AgZn2InS4 (I-42m, #121)
functional: a fit to the RPA's screening (on r2SCAN's bands)
inverse screening length: 1.25 Å⁻¹

BiTa3O9 (Pnma, #62)
functional: a fit to the RPA's screening (on r2SCAN's bands)
inverse screening length: 1.37 Å⁻¹

Cd2SnSiP4 (I-4, #82)
functional: a fit to the RPA's screening (on r2SCAN's bands)
inverse screening length: 1.22 Å⁻¹

Ge4TeSe3 (Pmn21)
functional: a fit to the RPA's screening (on r2SCAN's bands)
inverse screening length: 1.22 Å⁻¹

Be4Te3Se (P-4m2, #115)
functional: a fit to the RPA's screening (on r2SCAN's bands)
inverse screening length: 1.22 Å⁻¹

Lu2ZrO5 (Cmcm, #63)
functional: a fit to the RPA's screening (on r2SCAN's bands)
inverse screening length: 1.38 Å⁻¹

chalcopyrite AgInSe2 (I-42d)
functional: a fit to the RPA's screening (on r2SCAN's bands)
inverse screening length: 1.17 Å⁻¹

Ba3MgNb2O9 (P-3m1)
functional: a fit to the RPA's screening (on r2SCAN's bands)
inverse screening length: 1.42 Å⁻¹

1T-HfS2
functional: a fit to the RPA's screening (on r2SCAN's bands)
inverse screening length: 1.30 Å⁻¹

RbHf2Sb3O12 (R-3c)
functional: a fit to the RPA's screening (on r2SCAN's bands)
inverse screening length: 1.24 Å⁻¹

brookite (TiO2)
functional: a fit to the RPA's screening (on r2SCAN's bands)
inverse screening length: 1.42 Å⁻¹

GeSi2Se6 (Ibam, #72)
functional: a fit to the RPA's screening (on r2SCAN's bands)
inverse screening length: 1.16 Å⁻¹